DFT results

compound, symmetry, method, result
In3MoO7, P21, r2SCAN+U, saturation magnetic polarisation J_s 0.087 T
LuVO3, Pnma, r2SCAN+U, oxygen 2p occupation number per atom 5.0; O 2p-band center vs. VBM (occupied states) -4.48 eV